DFT results

With RPBE on rescaled PBEsol geometries, we obtain for a foreign Ru atom on the (111) crystal face of Rh (rhodium) (Fm-3m) (surface: vicinal (332) (unreconstructed), step: B (close-packed, triangular microfacet), terrace width: 12.3 Å, line density: 1 Ru/8.0 Å of step, site: substitutional Ru_Rh in the step edge) (remark: relaxed with another moment than this method's) a Ru magnetic moment of 0.0 μB.